Calculated properties

formula	space group	system	theory	remark	result
Mo5Ag2	I4/mmm	-	HSE	-	density of states within about 0.4 eV of the Fermi energy 0.651 states/eV per atom
SrIr2In9	P6/mmm	neutral In vacancy (10-fold site), 36-atom cell	N12	-	density of states within about 0.4 eV of the Fermi energy 0.330 states/eV per atom
NbSnS2Se2	P-3m1	-	HISS	-	density of states within about 0.4 eV of the Fermi energy 0.241 states/eV per atom
CdFeGe2O6	C2/c, No. 15	-	GGA-PBEsol	-	density of states within about 0.4 eV of the Fermi energy 0.250 states/eV per atom; spin polarisation near the Fermi level -91.36 %; maximum local spin moment 3.634 Bohr magnetons
Sr2Pt4Si3 (strontium platinum silicide)	C2, No. 5	neutral point defect He_{i}, 36 atoms per supercell	HISS	-	density of states within about 0.4 eV of the Fermi energy 0.378 states/eV per atom
NbW2C3 (niobium tungsten carbide)	P-6m2, No. 187	point defect S_{C} (next to 6 W), 1 out of 12	r²SCAN+D3(BJ)	-	density of states within about 0.4 eV of the Fermi energy 0.301 states/eV per atom
intermetallic La5Au	P4/mmm, No. 123	point defect Zr_{La} (next to 12 La), 1 out of 20	GGA-PBEsol	-	density of states within about 0.4 eV of the Fermi energy 1.292 states/eV per atom
intermetallic Ti7Bi	I4/mmm, No. 139	-	HSE	-	density of states within about 0.4 eV of the Fermi energy 0.757 states/eV per atom
intermetallic NbIrNiZn	I-4m2, No. 119	point defect Co_{Ni}, 1 out of 8	r²SCAN	doubtful: the average over energy may be far from the value at the Fermi level itself, and can even change the other way	density of states within about 0.4 eV of the Fermi energy 0.456 states/eV per atom
BaRh2GaAs	I4mm	-	r²SCAN+SOC	-	density of states within about 0.4 eV of the Fermi energy 0.316 states/eV per atom
ZrPdAs (zirconium palladium arsenide)	P31m, No. 157	point defect Hf_{Zr}, 1 out of 9	GGA-PBEsol	-	density of states within about 0.4 eV of the Fermi energy 0.579 states/eV per atom
FeCoAs (iron cobalt arsenide)	P-62m, No. 189	-	HSE	-	density of states within about 0.4 eV of the Fermi energy 0.239 states/eV per atom; spin polarisation near the Fermi level -5.61 %; maximum local spin moment 3.095 Bohr magnetons
intermetallic Sr3Pt7Zn2	C2/m, No. 12	point defect In_{Zn}, 1 out of 6	AM05	-	density of states within about 0.4 eV of the Fermi energy 0.458 states/eV per atom
trigonal barium disilicide	-	point defect Na_{Ba}, with 16.7% sodium	AM05	-	density of states within about 0.4 eV of the Fermi energy 0.296 states/eV per atom
intermetallic Fe2NiGa	P4/mmm, No. 123	-	GGA-PBEsol	-	density of states within about 0.4 eV of the Fermi energy 0.786 states/eV per atom; spin polarisation near the Fermi level -42.23 %; maximum local spin moment 2.357 Bohr magnetons
Ti3NbMoAl3	P4mm	Ge substituting for Al (next to 4 Al, 4 Nb and 4 Ti), 1 in 12	r²SCAN	-	density of states within about 0.4 eV of the Fermi energy 0.842 states/eV per atom